Computed values

Within WC, the Zr_Hf defect (site 5 of 5) in orthorhombic ordered Hf1.75Ti0.25CN in Pmm2 (1 out of 14) (remark: doubtful: it includes the strain energy of another functional's geometry) is found to have a substitution energy of 0.1 eV.

A free-standing 2D crystal of rhombohedral CdP2SnS6 in R-3 (1 layer thick) was studied in rev-vdW-DF2, where its cleavage energy equals 0.3 J/m2.